First-principles data

As measured, unstrained PbNb2O6 (changbaiite (trigonal), R3m) has a refractive index of 2.485 (at 589 nm, along c).
Q: What does M06-SX give for lead metaniobate in Pmma (lattice parameters set to BaNb2O6 values)?
A: The absorption edge at α = 10 μm⁻¹ is 4.519 eV, the spectral reflectance at 589 nm is 16.17 %, the RI at 589 nm is 2.345, the k at 589 nm is 0.000, the RI at 193 nm is 2.707 and the k at 193 nm is 1.635.

Q: What does HSE06 give for Sr2ZnO2Cl2 in C2/m?
A: The V/N is 20.7 Å3/atom.

Q: What does PET-MAD-S 1.6 (machine-learned potential) give for ZnAl2SiN4 in I-42m?
A: The K0 is 197 GPa.

Task: estimate the r2SCAN+D3(BJ) result for W2S3Se in R3m.
Answer: calculated electronic band gap 0.95 eV

Q: What does HSE06 give for CuAl8 in I4/mmm?
A: The frequency of the lowest Γ-point optical mode (negative values denote imaginary frequencies) is 80.45 cm⁻¹.

Q: What does r²SCAN give for InAg2Sb in P4/mmm?
A: The V/N is 23.7 Å3/atom.

Task: estimate the PBEsol result for TiCu2 in Cmcm (+1.5% axial strain along [001] at fixed cross-section).
Answer: mean density of states in a window of roughly ±0.2 eV centred on EF 0.571 states/eV per atom, ΔE vs. the undeformed cell 2.370 meV atom⁻¹ and stress along the uniaxial loading direction (positive for tension) 3.688 GPa

Task: estimate the r²SCAN result for Sc2GeO4 in Fd-3m (at 12 GPa).
Answer: V/N 12.2 Å3/atom

Q: What does r²SCAN give for HfSi2O6 in C222 (lattice parameters set to GeSi2O6 values)?
A: The average distance from each atom to its closest neighbor is 1.617 angstrom and the ⟨d⟩ from the Hf site to its 4 NNs is 1.906 angstrom.

Task: estimate the r²SCAN result for D019 WCo3 in P6_3/mmc (non-spin-polarized) (remark: doubtful: it includes the strain energy of another functional's geometry).
Answer: total energy with respect to the ferromagnetically initialised solution 35.42 meV per Co atom

Task: estimate the rVV10 result for C20H12I2N4O4 in Cc.
Answer: V/N 11.6 Å3/atom

Q: What does r²SCAN give for PdPt5 in C2/m (P = 2.5 GPa)?
A: The V/N is 15.1 Å3/atom.

Task: estimate the PET-OMat-S+D3(BJ) (machine-learned potential) result for SbP3Se6 in P21/m.
Answer: K0 27 GPa

Task: estimate the revTPSS result for a 2D sheet of Sb4SSeTe4 (uniaxial Δa/a0 = -2%, with a the shortest lattice vector) (remark: doubtful).
Answer: electron affinity (EA) 4.08 eV

Task: estimate the PET-MAD-S 1.6 (machine-learned potential) result for Cs3RbK2As2 in P3m1.
Answer: GH 5.78 GPa, Hill Young's modulus EH 14.95 GPa, C11 19.44 GPa, C12 9.92 GPa, C13 7.14 GPa and C33 21.37 GPa

Task: estimate the r²SCAN result for RhCo4Ga5 in P4/mmm (under uniaxial strain of +0.5% in the [001] direction).
Answer: mean density of states in a window of roughly ±0.2 eV centred on EF 0.411 states/eV per atom, spin polarization near the Fermi level 32.82 % and maximum spin magnetic moment on a single atom 0.637 Bohr magnetons

Q: What does LDA give for tetrabromosilane in I-43m (P = 0.5 GPa)?
A: The calculated min. direct gap is 3.921 eV.

Q: What does WC give for Co4NiAl3 in P4mm (+3.38% shear deformation between [001] and [100])?
A: The net magnetic moment μ is 0.60 μB per atom.

Q: What does PBEsol give for NbCo2Ag in Fm-3m?
A: The mean density of states in a window of roughly ±0.2 eV centred on EF is 0.442 states/eV per atom and the average vF is 3.339 10⁵ m/s.

Task: estimate the r²SCAN result for Ti2MnPt2CoAl2 in C2 (remark: not the ground state).
Answer: net magnetic moment μ 0.25 μB per atom

Q: What does DD-r2SCANH give for TiGeO4 in Cm?
A: The calculated min. direct gap is 5.105 eV.

Q: What does MS-PBEl give for SrAuSn2 in Cmcm?
A: The mean density of states in a window of roughly ±0.2 eV centred on EF is 0.341 states/eV per atom.

Q: What does MACE-MPA-0 (machine-learned potential) give for RuPt3Al4 in P4/mmm?
A: The V/N is 14.2 Å3/atom.

Q: What does HSE06+D3 give for trifluoromethyl iodide in Cmc2_1 (+0.75% (010) biaxial strain)?
A: The a is 8.150 angstrom, the lattice parameter b is 10.77 angstrom, the c-axis lattice parameter is 4.958 angstrom, the mass density is 2.991 g/cc, the average distance from each atom to its closest neighbor is 1.495 angstrom and the shortest C–neighbor distance in the first coordination shell is 1.334 angstrom.

Q: What does r²SCAN give for silver dicyanamide in Pnma (P = 8 GPa) (remark: doubtful)?
A: The CBM effective mass is 0.71 m_e.

Task: estimate the PET-OMat-S (machine-learned potential) result for RhCuAl2 in P4/mmm.
Answer: GH 54.13 GPa, Hill Young's modulus EH 144.6 GPa, C11 177.8 GPa, C12 128.0 GPa, C13 133.2 GPa and C33 176.4 GPa

Task: estimate the r²SCAN result for TiReFe4 in F-43m.
Answer: V/N 12.9 Å3/atom

Task: estimate the r²SCAN result for Sr3SiO in Pnma (+2.4% (001) biaxial strain).
Answer: distance from Si to its farthest first-shell neighbor 3.584 angstrom and εzz (z normal to the (001) plane) -1.492 %

Task: estimate the HISS result for MgPb2SnTe4 in P2/m.
Answer: calculated min. direct gap 0.807 eV

Q: What does PET-OMat-S (machine-learned potential) give for Rh3Ni3Ru2Al8 in P4/mmm?
A: The C44 is 116.4 GPa, the Poisson's ratio from the Hill-averaged bulk and shear moduli is 0.282, the vL (polycrystal) is 6.490 km s⁻¹, the polycrystalline transverse sound velocity is 3.575 km s⁻¹ and the Debye temperature from elastic constants is 504.6 K.

Task: estimate the r2SCAN+D3(BJ) result for C7H11NO4 in P2_1 (P = 4 GPa).
Answer: direction-averaged hole mass mh (harmonic mean) 2.111 m_e

Task: estimate the HSE06 result for V5MoC4 in P4/m.
Answer: mean density of states in a window of roughly ±0.2 eV centred on EF 0.318 states/eV per atom